Computed values

RuCp2 adsorbed on Si(100)-(2×1), with one OH and one H on each dimer, and every OH on the same side of the row, coverage 0.85 per nm², intact by r²SCAN+rVV10 -> energy cost of deforming the surface to its adsorbed geometry 0.20 eV, ΔE_def of the adsorbate 0.04 eV, adsorbate-surface interaction energy relative to the deformed fragments -1.08 eV, nonlocal correlation contribution to the adsorption energy (dispersion) -0.44 eV
hydroxylated low-cristobalite SiO₂(101) with 4.9 non-geminal silanols per nm², etch step (*O)3Si(OH) + HF(g) + MeOH(g) → (*O)3SiF + CH3OH(g) + H2O(g) (HF replacing OH, with MeOH as the proton's relay), 1.63 nm² cell by r²SCAN+rVV10 (remark: not checked against measurements) -> pre-reaction coadsorption energy of both molecules, negative when bound -1.46 eV, reaction energy ΔE = E(separated products) − E(separated reactants) -0.34 eV, reaction energy to the adsorbed products, referenced to the separated reactants, excluding desorption -1.47 eV, E_des,total (both gaseous products) 1.13 eV
bare amorphous InGaZnO4, surface Ga atom (bonded to 3 O, and to C of the adsorbate; 1.9 Å below the adsorbate-free surface's top heavy atom) beside intact adsorbed hexafluorobutadiene, coverage 0.86 per nm² by r²SCAN ΔSCF on r²SCAN+rVV10 geometries (remark: its lab check passed, but had no case like this; one small patch, and a learned potential made the glass; its calibration, in a metal, may not carry over; a bond of the surface opens) -> binding energy E_b of the gallium 2p3/2 level with respect to the vacuum level of the surface without adsorbates (calibrated to one measured line) 1122.87 eV
an extra Al atom in amorphous sp²-bonded BN, charge +3, Fermi level at mid-gap, mean over cells' lowest sites by DFT (r2SCAN) (remark: not checked against measurements; the glass is a bond-switching model; the glass settled further in some cells) -> incorporation energy with respect to bulk Al 0.74 eV, solution energy (atomic Al reference) -2.85 eV
Cl⁻ formation from gaseous GeCl₃(OSiH₃) by electron-induced ion-pair dissociation, leaving GeCl₂(OSiH₃)⁺ by PBE0-D3(BJ)//ωB97X-D3(BJ) (remark: not checked against measurements) -> reaction threshold energy from thermochemistry at 0 K 8.42 eV
Sc-substituted wurtzite AlN (41.7% cation-site substitution), (0001) film at +3% biaxial strain, one quasi-random Al28Sc20N48 cell by DFT (PBEsol) (remark: not checked against measurements) -> κ_⊥ (static, perpendicular to c, fixed strain) 10.77, ε_33^S (static) 27.32
pair of W(110) electrodes separated by amorphous Al₂O₃, Al atom (bonded to 4 O at 1.76 to 1.79 Å; 5.3 Å into the amorphous Al2O3 from the electrode's outer plane) in a stack by LAK ΔSCF on r²SCAN geometries (remark: atoms' shifts narrowly missed their lab check; one small model of the interface; the stack has a lower, rebuilt form; the oxide's binding energies are probably too high) -> Fermi-level-referenced Al 2p binding energy (calibrated with one measured line) 75.47 eV
isolated neutral He–Xe atom pair, lowest electronic state found, the interaction energy over the bare nuclei's repulsion by scalar-relativistic r²SCAN (remark: this method missed its lab check on noble gases' repulsion below 80 eV) -> screening function at r = 0.8 Å 0.0360, screening function at r = 0.9 Å 0.0273, screening function at r = 1 Å 0.0213, screening function at r = 1.1 Å 0.0170, screening function at r = 1.2 Å 0.0138, screening function at r = 1.3 Å 0.0113
Ag [Fm-3m], substitutional Sn on the Ag site at the (111) intrinsic stacking fault by r²SCAN (VASP) -> QTAIM charge of Sn in the site adjacent to the fault plane 0.3 e, distance from Sn on the site closest to the fault plane to its nearest Ag neighbor 2.936 Å, off-center displacement of Sn at the site closest to the fault plane 0.00 Å, Bader charge on Sn in the bulk-like region far from the fault 0.3 e, smallest tin–silver separation well away from the fault 2.935 Å, off-center displacement of Sn far from the fault 0.00 Å
zinc-blende GaAs [F-43m], iodine on the arsenic site (I_As), charge +2 by r²SCAN + T-matrix (remark: not checked against measurements; the defect's scattering is probably a little low; a weak resonance can come from the cell's size) -> resonance frequency for phonon scattering 3.5 THz
gas-phase electron–AlHCl collision process yielding the AlH⁺ fragment ion, a neutral Cl atom and 2 free electrons by ωB97M-V//ωB97X-D3(BJ) (remark: not checked against measurements) -> reaction threshold energy from thermochemistry at 0 K 11.73 eV
non-crystalline HfO₂ with 6.7 surface OH groups per square nanometer, reaction O-H* + Ru(cymene)(chd) → O-Ru(chd)(cymene·H)* (Ru(cymene)(chd) = (1,3-cyclohexadiene)(p-cymene)ruthenium), 1.19 nm² cell by ωB97M-V//r²SCAN+rVV10 (remark: r2SCAN+rVV10 missed its lab check on barriers; a lower path may exist; one patch of a glass that a learned potential made) -> reaction barrier from the adsorbed state 2.22 eV, ΔE‡ relative to the separated reactants 0.60 eV
InP [F-43m], substitutional As on the In site at the (111) intrinsic stacking fault, charge 0, relative to its site in the bulk by PBEsol on rescaled r²SCAN geometries (VASP) (remark: not checked against measurements) -> site energy at 0.4 Å from the fault center toward the cation face (hexagonal stacking) -0.074 eV, relative energy of the site in a hexagonally stacked layer 3.0 Å from the fault centre towards the anion-terminated face -0.014 eV
the aqueous cleavage of the Si-O bond of Si(OPO(OH)2)(OSiH3)2-OSiH3 (a cluster model of SiO2) by HF2⁻, 3 further explicit waters, etchant at 1 mol/L, associative path by PBE0-D3(BJ)/SMD//B3LYP-D4 (remark: this method missed its lab check) -> product-complex free energy at 25 °C, referenced to the free reactants -15.6 kJ/mol
interstitial O in amorphous In-Zn oxide (In:Zn = 5:1), at a site where it rests at charge 0 as a peroxide ion, with O bonded to In at 2.19 Å, In at 2.26 Å, In at 2.37 Å, and O bonded to In at 2.18 Å, Zn at 2.20 Å, In at 2.23 Å by hybrid DFT (HSE06) (remark: a learned potential made the glass; not checked against measurements, and a related check on crystals missed; the RPA puts such levels lower in energy; one site in one model) -> (0/2-) charge transition level below the CBM 0.51 eV
N₂O on the unpassivated (111) face of bixbyite-phase In₂O₃, coverage 0.56 per nm², intact by HSE06-D3//r²SCAN+rVV10 -> binding energy to the surface (negative if bound) -0.44 eV
gaseous NF2Cl, name: chlorodifluoroamine by binary-encounter-Bethe (BEB) theory on Hartree-Fock orbitals with an ωB97M-V threshold (remark: not checked against measurements) -> maximum total electron ionization cross section σ_max 6.19 Å², electron ionization (EI) cross-section peak energy 100 eV
the gas-phase dissociation EtCOMe → CH3CH2C(O)CH2 + H, parent molecule: 2-butanone by PBE0-D3(BJ)//ωB97X-D3(BJ) (remark: not checked against measurements) -> D_0 3.93 eV
aqueous cleavage of the Si-H bond of Si(OSiH3)3-H (a cluster model of silicon's native oxide) by OH⁻ with N(CH3)4⁺, 3 further explicit waters, etchant at 1 mol/L, its parts already together, associative path by PBE0-D3(BJ)/SMD//B3LYP-D4 (remark: this method missed its lab check) -> reactant-complex free energy at 25 °C, referenced to the free reactants 32.4 kJ/mol, activation free energy from the separated reactants to the first transition state (Si–O bond formation) at 25 °C 49.9 kJ/mol, Gibbs free energy at 25 °C of adduct intermediate Int1 referenced to the infinitely separated reactants -0.8 kJ/mol, relative free energy of TS2 at 25 °C (Si-H cleavage, separated reactants taken as zero) 40.4 kJ/mol, relative Gibbs energy ΔG of INT2 (bond cleaved, incoming group bound to the central atom, 25 °C, separated reactants as zero) 10.4 kJ/mol, ΔG(TS3, H transfer) vs. separated reactants at 25 °C 31.8 kJ/mol
amorphous In-Ga-Zn oxide (In:Ga:Zn = 1:3:2), In atom (bonded to 5 O; 3.72 Å from the defect) at an O vacancy holding one H (charge -1; as H on metal; the missing O was bonded to 2 In, 1 Ga and 1 Zn; nearest metals Ga at 1.8 Å, In at 1.9 Å, Zn at 2.6 Å, In at 3.0 Å and Ga at 3.6 Å) by LAK on r²SCAN geometries (remark: such values missed their lab check, which had only other elements; a learned potential made the glass; it may ionize in a larger cell; metals trap two of the electrons, and in HSE06 such forms are almost never as stable as charge +1) -> ¹¹⁵In C_Q -291 MHz
gas-phase reaction AlHI2 → AlI + HI by r²SCAN-D4//PBE0-D3(BJ) (remark: the same calculation in ωB97M-V missed its lab check) -> ΔH_rxn at 298 K 217.5 kJ/mol
amorphous mixed oxide of indium, gallium and zinc in the atomic proportions 1:1:4, O atom (bonded to 1 Ga and 2 Zn; 3.25 Å from the defect) at an O vacancy (charge 0; the missing O was bonded to 1 Ga and 2 Zn; nearest metals Zn at 1.5 Å, Ga at 1.6 Å, Zn at 1.8 Å, Zn at 3.4 Å and In at 3.6 Å) by LAK on r²SCAN geometries (remark: such values missed their lab check; a learned potential made the glass) -> C_Q (e²qQ/h) of ¹⁷O 5.14 MHz
gas-phase reaction Hf(OMe)4(NMe3) → Hf(OMe)4 + NMe3 by a collision-limit estimate on r²SCAN-D4//PBE0-D3(BJ) (remark: not checked against measurements) -> common logarithm of an upper bound on the high-pressure-limit rate constant in s⁻¹ at 200 °C 10.5, common logarithm of an upper bound on the high-pressure-limit rate constant in s⁻¹ at 300 °C 11.8, common logarithm of an upper bound on the high-pressure-limit rate constant in s⁻¹ at 400 °C 12.7
Ti at the Σ7 (21-30)[0001] symmetric tilt grain boundary in hcp Ru, substituting for Ru 2.7 Å from the boundary plane, one solute atom per 0.61 nm² by DFT (r2SCAN) (remark: this method missed its lab check) -> E_seg relative to a substitutional site in bulk Ru (negative if bound) -0.54 eV
fluorinated wurtzite ZnO(10-10), with 11.9 F per nm², Cl atom (in Cl3Hf; bonded to Hf) of reacted HfCl4 (split into Cl3Hf (on F, O and Zn) and Cl (on Zn)), coverage 0.75 per nm² by r²SCAN+rVV10 (remark: the surface is metastable, as it has a lower form; other products may be lower) -> interatomic distance between bonded Cl and Hf atoms 2.33 Å, vertical distance above the highest heavy atom of the adsorbate-free surface 2.6 Å
bare Rh(111), F atom (bonded to Mo, and to Rh of the surface; one of 4 alike) of intact adsorbed MoF6, coverage 1.01 per nm² by r²SCAN ΔSCF on r²SCAN+rVV10 geometries (remark: not checked against measurements) -> F 1s XPS chemical shift referenced to F bonded to Mo in the free MoF₆ molecule after addition of the adsorbate-free surface's work function -4.92 eV, initial-state term of ΔE_B(F 1s) relative to F attached to Mo in MoF₆ gas, after adding the work function Φ of the adsorbate-free surface -2.10 eV, final-state term of ΔBE(F 1s) vs. F bonded to Mo in gas-phase MoF₆, after adding the work function Φ of the adsorbate-free surface -2.82 eV
amorphous Si₃N₄ with 4.3 NH₂ and 4.3 NH per 100 Å² of surface, (cyclopentadienyl)tris(dimethylamido)zirconium adsorbed, 1.16 nm² cell by rev-vdW-DF2//r²SCAN+rVV10 (remark: not checked against measurements; one patch of a glass that a learned potential made; the slab has a lower form) -> molecular E_ads, negative for exothermic adsorption -0.97 eV
amorphous mixed oxide of indium, gallium and zinc in the atomic proportions 1:1:2, O atom (bonded to 1 In and 3 Zn; 3.24 Å from the defect) at an O vacancy (charge +2; the missing O was bonded to 1 Ga and 2 Zn; nearest metals Zn at 2.4 Å, Zn at 2.5 Å, Ga at 3.0 Å, Zn at 3.6 Å and Zn at 3.6 Å) by HSE06 on r²SCAN geometries (remark: such values missed their lab check; a learned potential made the glass) -> C_Q (e²qQ/h) of ¹⁷O 1.46 MHz
the reaction TiBr4* → TiBr3* + Br* on Si-terminated C54-TiSi2(111) by RPBE//rev-vdW-DF2 (remark: this method puts whole depositions too far uphill) -> energy change of the surface reaction, each species adsorbed on its own -0.25 eV
a Si dangling bond (backed by two C and one N) near the interface of nitrided SiO2 on 4H-SiC(11-20), 0.7 Å into the 4H-SiC from interface 2 by hybrid DFT (HSE06) (remark: one site in one model; this method failed its lab check) -> effective correlation energy U_eff at charge state 0 1.36 eV
substitutional nitrogen impurity (N_O) in amorphous In-Ga-Zn-O of composition In:Ga:Zn = 1:4:1, charge 0, with N bonded to Ga at 1.87 Å, Ga at 1.92 Å, Zn at 1.94 Å by DFT (r2SCAN) (remark: a learned potential made the glass) -> Bader partial charge on that nitrogen -1.15 e
intermediate of the gas-phase oxidative addition Rh(EtCp) + H2 → RhH2(EtCp), triplet, with both the old and the new bonds by PW6B95-D3(BJ)//ωB97X-D3(BJ) (remark: not checked against measurements) -> H − H(separated reactants) at 298 K -68.8 kJ/mol